First-principles data

Q: What does r2SCAN give for tetragonal MgGa2SnN4 (#121)?
A: The B0 is 163 GPa.